We ran r2SCAN on Pt(Pd) (site 2 of 4) in tetragonal Ni2Pd9Te (space group P4/mmm) (substitution level 1/18) (remark: doubtful: the cells may be in different spin or electronic states, so their differences needn't come from the stated change) and found that its density of electronic states g(E) within roughly 0.4 eV on either side of the Fermi level is 0.944 states/eV per atom, its spin polarization ratio near the Fermi energy is -31.89 %, its M_tot per cell is 8.497 Bohr magnetons and its max. atomic spin moment ms is 1.166 Bohr magnetons.

We ran r2SCAN on neutral V(Fe) in trigonal Fe2TiBa3O9 (space group P-3m1) (30 atoms per supercell) and found that its M_tot per cell is 10 Bohr magnetons and its max. atomic spin moment ms is 2.524 Bohr magnetons.

We ran MACE-MPA-0 (machine-learned potential) on CaZnO2 (space group P3121) (remark: without LO-TO splitting) and found that its highest phonon wavenumber at q = 0 (without LO–TO splitting) is 558 1/cm.

We ran r2SCAN on As substituting for S (site 2 of 5) in KB3S5 (space group P1) (1 in 20) and found that its M_tot per cell is 1 Bohr magnetons and its max. atomic spin moment ms is 0.360 Bohr magnetons.